Computed values

[r2SCAN+rVV10] lanthanum oxysulfate [C2/c, monoclinic]: K0 = 117 GPa
[r²SCAN] Pd12Cu6Te [R-3, rhombohedral]: K0 = 168 GPa